{"compound": "RbCaBi", "space_group": "P4/nmm", "method": "r2SCAN shifted to the HSE06 gap + spin-orbit coupling", "refractive index at long wavelengths": 2.66, "electronic permittivity": 7.05, "refractive index at 589 nm": 3.34, "birefringence at long wavelengths": 0.041, "birefringence at 589 nm": 0.085, "onset of direct absorption at 1 per μm [eV]": 1.34}
{"compound": "AgAuF6", "space_group": "R-3, #148", "method": "r2SCAN", "mean electron effective mass [m_e]": 1.30}
{"compound": "SrSn(AsO4)2", "space_group": "C2/m, #12", "method": "r2SCAN", "nearest neighbours (As–O) [Å]": 1.65, "nearest neighbours (Sn–O) [Å]": 2.01, "nearest neighbours (Sr–O) [Å]": 2.56}
{"compound": "Sr2PdGa5", "space_group": "Cmcm, #63", "method": "r2SCAN", "plasma frequency [eV]": 2.98, "rms Fermi velocity [×10⁵ m/s]": 5.50, "resistivity times mean free path [×10⁻¹⁶ Ω m²]": 32.5, "lowest plasma frequency [eV]": 2.09, "highest plasma frequency [eV]": 3.76, "resistivity times mean free path along best axis [×10⁻¹⁶ Ω m²]": 21.2}
{"compound": "YIrPdSi2", "space_group": "I-4m2, #119", "method": "r2SCAN", "mean Bader charge (Y) [e]": 1.78, "mean Bader charge (Ir) [e]": -1.60, "mean Bader charge (Pd) [e]": -0.79, "mean Bader charge (Si) [e]": 0.31}
{"compound": "InBr2F", "space_group": "Immm", "method": "r2SCAN+rVV10 shifted to the HSE06 gap", "refractive index at 589 nm (along a)": 2.03, "refractive index at 589 nm (along b)": 1.73, "refractive index at 589 nm (along c)": 2.00}
{"compound": "BaMnPtO6", "space_group": "P312, #149", "method": "r2SCAN", "quadrupole coupling size (Mn) [MHz]": 4.48, "highest NQR line (Mn) [MHz]": 1.34, "field gradient Vzz (O) [×10²¹ V/m²]": 8.25, "field gradient's asymmetry (O)": 0.73, "quadrupole coupling size (O) [MHz]": 5.10, "highest NQR line (O) [MHz]": 1.41}
{"compound": "ZnNiCoF6", "space_group": "P-31c, #163", "method": "r2SCAN+U", "mean Bader basin volume (Zn) [Å³]": 8.4, "mean Bader basin volume (Ni) [Å³]": 9.0, "mean Bader basin volume (Co) [Å³]": 9.1, "mean Bader basin volume (F) [Å³]": 12.4}
{"compound": "Sr2ScWO6", "space_group": "P21/c, #14", "method": "r2SCAN+U shifted to the HSE06 gap", "refractive index at 589 nm (at 51° from a)": 1.82, "refractive index at 589 nm (along b)": 2.30, "refractive index at 589 nm (at 16° from c)": 2.72}
{"compound": "Hg3CdCl8", "space_group": "R-3m, #166", "method": "r2SCAN+rVV10 shifted to the HSE06 gap", "refractive index at 589 nm (across c)": 2.06, "refractive index at 589 nm (along c)": 2.00}
{"compound": "Ca2OSe", "space_group": "P4/nmm, #129", "method": "r2SCAN", "energy above hull [meV/atom]": 74, "cohesive energy [eV/atom]": 5.08, "density [g/cm³]": 3.53}
{"compound": "Sc5AsS5", "space_group": "C2/m, #12", "method": "r2SCAN", "resistivity times mean free path along worst axis [×10⁻¹⁶ Ω m²]": 27.0}
{"compound": "Cs3KTl2Br6", "space_group": "C2/m", "method": "r2SCAN+rVV10", "distance to the next valence band [eV]": 0.01}
{"compound": "FeInUS3", "space_group": "Cmcm, #63", "method": "r2SCAN", "states at the Fermi level per eV per atom of its element (Fe 3d)": 1.02, "states at the Fermi level per eV per atom of its element (In 5s)": 0.004, "states at the Fermi level per eV per atom of its element (In 5p)": 0.054, "states at the Fermi level per eV per atom of its element (U 6d)": 0.29, "states at the Fermi level per eV per atom of its element (U 5f)": 0.88, "states at the Fermi level per eV per atom of its element (S 3p)": 0.075}
{"compound": "V4Cr3", "space_group": "R-3m, #166", "method": "r2SCAN", "interband ε2 (3 eV)": 26, "interband ε2 (5 eV)": 9.3}
{"compound": "C2H6Cd3I6N2O2", "space_group": "Pnnm", "method": "r2SCAN+rVV10", "electrons per atom (filled shells, Cd 4d)": 10, "band centre from the valence band top (filled shells, Cd 4d) [eV]": -7.74, "electrons per atom (filled shells, C 2p)": 2.1, "band centre from the valence band top (filled shells, C 2p) [eV]": -6.79, "electrons per atom (filled shells, O 2p)": 4.8, "band centre from the valence band top (filled shells, O 2p) [eV]": -4.18}